Simulation summary

SevenNet-0 (machine-learned potential) run on Rb2NaP (space group P63/mmc) finished: E_f = -0.21 eV per atom